Q: What does r²SCAN give for Cu2ZrSi (Cmcm)?
A: The average Bader charge of Cu is -0.49 e, the average Bader charge of Zr is 1.61 e and the average Bader charge of Si is -0.63 e.